Compound & Space group & Case & Method & Remark & Result \\
\hline
adsorbate-free W (110) facet & - & surface W atom (bonded to 10 W, and to C of the adsorbate; level with the adsorbate-free surface's top heavy atom; one of 4 alike) beside reacted CF3 (split into CF (on W) and 2 × F (on W)), adsorption density 0.88 nm⁻² & r2SCAN ΔSCF on r2SCAN+rVV10 geometries & its lab check passed, but had no case like this; other products may be lower & W 4f7/2 BE (vs. E$_{F}$, one-point calibration to experiment) 31.17 eV; W 4f7/2 BE shift from the substrate signal -0.22 eV; initial-state part of BE(W 4f7/2) − BE(substrate W 4f7/2) -0.14 eV; screening component of the substrate-referenced tungsten 4f7/2 binding-energy shift -0.08 eV \\
perovskite BaTiO$_{3}$ with 3 Ba replaced by La and 3 Ti by Al in a supercell of 8 formula units & - & 1 SQS, σ = 0, Cm, a$_{pc}$ ≤ b$_{pc}$ ≤ c$_{pc}$, monodomain, 0 K, clamped lattice & r2SCAN+rVV10 with PBEsol's Born charges and ε∞ & this method missed its lab check; functionals disagree over twofold along one direction; the cell is polar, so this may be a frozen ferroelectric's response & average static dielectric constant 197; static dielectric constant along a 64.3; static dielectric tensor component ε$_{bb}$ 264; static permittivity ε$_{c}$ 264 \\
alpha-Al2O3 & R-3c & Si on Al's site next to Zr on Al's site, charge -1, spin 1/2, about C1 symmetry, nucleus: Si with 3 O at 1.74 to 1.76 Å, part of the defect, 2.5 Å from the atom with the most spin & HSE06 & this charge is never the stable one; the isotropic part lacks core polarization & eigenvalue of A(²⁹Si) closest to zero 85.4 MHz; ²⁹Si principal hyperfine coupling constant (intermediate in magnitude) 89.4 MHz; largest-magnitude principal component of A(²⁹Si) 90.3 MHz \\
amorphous mixed oxide of indium, gallium and zinc in the atomic proportions 3:2:1 & - & In atom (bonded to 5 O; to 6 O without the defect; 2.21 Å from the defect) at an O vacancy (charge +2; the missing O was bonded to 1 In and 2 Ga; nearest metals In at 2.2 Å, Ga at 2.4 Å, Ga at 3.2 Å, In at 3.7 Å and Ga at 3.8 Å) & r2SCAN & not checked against measurements; a learned potential made the glass; without the cell's charged background, about 0.2 eV higher per unit of positive charge; with the core hole its sign may differ & In 1s binding energy shift without final-state effects, relative to the In average in the defect-free film 0.78 eV; initial-state indium 1s core-electron binding energy minus that of the same atom without the defect 0.45 eV \\
bulk solid phase of PbF$_{2}$ & Fm-3m & etch reaction PbF2(s) + 2 PMe3(g) → PbF2(PMe3)2(g) & ωB97M-V//r2SCAN+rVV10 & only r2SCAN+rVV10 has a lab check's verdict & energy change of the overall reaction per etched atom 1.07 eV \\
defect complex of C_O and H near the interface of amorphous Al$_{2}$O$_{3}$ on amorphous In$_{3}$GaZn$_{2}$O$_{8}$ & - & within non-crystalline In$_{3}$GaZn$_{2}$O$_{8}$, 2.3 Å from interface no. 1 & HSE06 & one site in one model; one charge is only metastable; the glass itself may hold the carrier; the passivant doesn't stay bonded at the defect; includes a wider rearrangement of the stack; an unsure charge correction; its depth differs with its charge; this method missed its lab check & trap energy E$_{T}$ − E$_{V}$ for the +7/+5 transition, with respect to the a-In$_{3}$GaZn$_{2}$O$_{8}$ valence band 2.37 eV \\
amorphous mixed oxide of indium, gallium and zinc in the atomic proportions 10:1:1 & - & O atom (neighbours In at 2.16 Å (which has 5 O), In at 2.18 Å (5 O), Zn at 2.22 Å (5 O), In at 2.29 Å (6 O); 2.15 Å from the defect) at an O vacancy (charge +2; the missing O was bonded to 2 In and 1 Zn; nearest metals Zn at 1.7 Å, In at 2.5 Å, In at 2.6 Å, In at 3.4 Å and In at 3.5 Å) & HSE06 on r2SCAN geometries & such values missed their lab check; a learned potential made the glass & ¹⁷O quadrupolar coupling constant C_Q -3.01 MHz; η$_{Q}$ 0.45 \\
gaseous Mg(NH2)(NHtBu)⁺ & - & doublet, cation of: amido(tert-butylamido)magnesium & ωB97X-D3(BJ) & - & Hirshfeld charge on Mg 0.76 e; amido ligand charge (Hirshfeld) -0.29 e; Hirshfeld partial charge on the NHC(CH3)3 group 0.53 e; Hirshfeld spin population on the Mg atom 0.03; Hirshfeld spin population of the amido group 0.01; Hirshfeld spin population on the NHC(CH3)3 ligand 0.96 \\
amorphous In-Ga-Zn oxide (In:Ga:Zn = 2:1:3) & - & Zn atom (bonded to 4 O; to 3 O without the defect; 3.43 Å from the defect) at an O vacancy (charge +2; the missing O was bonded to 1 Ga and 2 Zn; nearest metals Zn at 2.0 Å, Ga at 2.4 Å, Zn at 2.7 Å, Zn at 2.8 Å and Ga at 3.3 Å) & LAK on r2SCAN geometries & such values missed their lab check; a learned potential made the glass; includes a lasting rearrangement of the glass & C_Q (e²qQ/h) of ⁶⁷Zn 39.1 MHz \\
SiCl4 adsorbed on Co/Si-terminated CoSi(100) precovered with 13.7 Si per nm² & - & 1.17 nm² cell & RPBE//rev-vdW-DF2 & the same calculation in rev-vdW-DF2 missed its lab check on clean surfaces & adsorption energy ΔE$_{ads}$ (exothermic negative) 0.24 eV \\
bare (0001) face of beta-Si$_{3}$N$_{4}$ & - & surface Si atom (bonded to 3 N, and to Cl of the adsorbate; 0.3 Å below the adsorbate-free surface's top heavy atom; one of 2 alike) beside intact adsorbed SiHCl3, adsorption density 0.67 nm⁻² & r2SCAN+rVV10 & the surface is metastable, as it has a lower form; at best metastable, as a reacted form is lower & min. Si-N bond distance 1.61 Å; d$_{max}$(Si–N) 1.77 Å; surface–adsorbate Si–Cl bond length 2.24 Å \\
Ni3 Sn4 & C2/m, No. 12 & isotypic with Ni$_{3}$Sn$_{4}$ (b < c < a, β = 105°), stretched along [001] with all other stresses free to relax & RPBE & - & Cauchy stress at 10.6% tensile strain 5.29 GPa; Cauchy stress at 11.2% tensile strain 4.90 GPa; Cauchy stress at 12.5% tensile strain 1.52 GPa \\
gas-phase ion-pair formation e⁻ + AsH2(SMe) → AsH2⁻ + SMe⁺ (rearranged) + e⁻ & - & - & B2GP-PLYP-D3(BJ)//ωB97X-D3(BJ) & not checked against measurements & thermodynamic threshold (T = 0 K) 9.19 eV \\
SiH$_{3}$SiH$_{2}$ at Ni-terminated Ni$_{2}$Si(100) (δ phase, b < a < c axis convention) precovered by 13.4 Si per nm² & - & in-plane cell area 1.05 nm² & optB88-vdW//rev-vdW-DF2 & the same calculation in rev-vdW-DF2 missed its lab check on clean surfaces; the surface itself rearranges & E$_{f}$ (vs. SiH$_{4}$(g), H$_{2}$(g)) -1.04 eV \\
hafnium dioxide & Pca2$_{1}$, No. 29 & nearest-neighbor $\mathrm{O_{i}}$–$\mathrm{Si_{Hf}}$ pair, charge +1, spin 1/2, about C1 symmetry, nucleus: O with 1 O at 1.31 Å and 2 Hf at 2.25 to 2.26 Å, 1.31 Å from the atom with the most spin & r2SCAN on HSE06 geometries & the electron may be partly the host's own & electric quadrupole interaction constant eQV_zz/h of O-17 -15.4 MHz; net unpaired spin inside the atomic Voronoi polyhedron 0.276 electrons \\
aqueous Si-Si cleavage reaction between HF and the Si(SiH$_{3}$)(OH)$_{2}$-SiH$_{3}$ cluster model of silicon & - & microsolvated by 6 extra waters, 1 mol/L etchant, associative route, not the most favorable path found & ωB97M-V/SMD//B3LYP-D4 & this method missed its lab check & Gibbs free energy barrier at 25 °C (largest rise from the reactants or any preceding minimum) 68.6 kJ/mol \\
aqueous half-reaction [MoO$_{2}$F(OH)(H$_{2}$O)$_{2}$] + e⁻ ⇌ [MoOF(OH)$_{3}$(H$_{2}$O)]⁻ & - & - & LC-ωPBE-D3(BJ)/SMD//B3LYP-D4 with no outer waters and a literature proton hydration energy & the same calculation in ωB97M-V/SMD missed its lab check; the method's mean absolute error on like measurements is 0.44 V & standard reduction potential vs. SHE 0.02 V \\
zinc blende boron nitride & - & point defect $\mathrm{H_{i}}$, total spin moment of 0 μB in the +1 charge state and 1 μB in the 0 charge state & HSE06 & such values missed their lab check & photoluminescence linewidth at 0 K for recombination of a conduction-band electron with the defect in charge state +1 0.66 eV; spectral width of the emission at T = 0 K (h⁺ capture, initial q = 0) 0.58 eV \\
amorphous In-Ga-Zn oxide (In:Ga:Zn = 4:1:1) & - & O atom (bonded to 2 In, 1 Ga and 1 Zn; 3.35 Å from the defect) at two interstitial H from a split H2 (charge 0; as one H on metal and a hydroxyl; the metals nearest to either H are In at 1.8 Å, In at 2.6 Å, In at 2.6 Å, In at 2.6 Å and In at 2.7 Å) & LAK on r2SCAN geometries & such values missed their lab check; a learned potential made the glass & ¹⁷O quadrupolar coupling constant C_Q 1.75 MHz \\
amorphous mixed oxide of indium, gallium and zinc in the atomic proportions 2:1:2 & - & H atom (of a hydroxyl; nearest O at 0.970 and 2.46 Å; its O has Zn at 2.07 Å (which has 4 O), In at 2.27 Å (6 O), In at 2.37 Å (6 O)) at interstitial H (charge +1; as a hydroxyl; nearest metals Zn at 2.4 Å, In at 2.7 Å, In at 2.7 Å, In at 2.8 Å and Zn at 2.9 Å) & HSE06 on r2SCAN geometries & such values missed their lab check, which had only other elements; a learned potential made the glass & C_Q (e²qQ/h) of ²H 0.295 MHz; η$_{Q}$ 0.02 \\
clean (100) surface of TiN & - & C atom (in C2H6N; bonded to 3 H and N; one of 2 alike) of the adsorbed product of the step Zr(NMe2)4 → Zr(NMe2)3* + NMe2*, adsorption density 0.86 nm⁻² & r2SCAN on r2SCAN+rVV10 geometries & the program warned about the relaxation's electronic state; the product may have lower forms & C Bader charge (ground state) 0.39 e; difference between the highest and lowest initial-state C 1s shifts of like atoms 0.08 eV \\
zinc(II) oxide & P6$_{3}$mc, No. 186 & wurtzite, equibiaxial tensile strain in the (10$\bar{1}$0) plane, out-of-plane stress relaxed & r2SCAN & - & mean in-plane Cauchy stress at a biaxial strain of 0.8% 1.54 GPa; mean in-plane Cauchy stress at a biaxial strain of 2% 3.81 GPa; mean in-plane Cauchy stress at a biaxial strain of 4% 7.79 GPa; mean in-plane Cauchy stress at a biaxial strain of 6% 11.6 GPa; mean in-plane Cauchy stress at a biaxial strain of 8% 15.2 GPa; mean in-plane Cauchy stress at a biaxial strain of 10% 18.4 GPa \\
reaction Ru(cymene)(tmm)* + O* → Ru(cyclo[C(CH(CH3)2)CHCHC(CH2)CHCH])(tmm)* + OH* on Ru(0001) precovered with 7.5 O per nm² & - & 1.59 nm² cell, cymene: p-cymene, tmm: trimethylenemethane & rev-vdW-DF2 & this method missed its lab check on clean surfaces' barriers & activation barrier with respect to the separately adsorbed reactants 1.49 eV \\
the second intermediate in the aqueous cleavage of the Si-Si bond of SiF3-SiH(SiH3)2 (a cluster model of silicon) by water & - & 3 further explicit waters, in pure water, associative path; at this point: adduct & B3LYP-D4/C-PCM & - & Si–Si distance to the leaving group 2.377 Å \\